Calculated properties

Within r2SCAN+rVV10 with HSE06 band edges, orthorhombic perovskite-type LaGaO3 (120) covered by TiN (001) is found to have a barrier height ΦBn of 1.42 eV. Within r2SCAN+rVV10 with HSE06 band edges, a Co2MnSi (111) contact on RuAl2 (001) (remark: this method failed a lab check: a barrier's change between two metals on one substrate) is found to have a barrier height ΦBn of 0.61 eV and a barrier height ΦBp of -0.01 eV.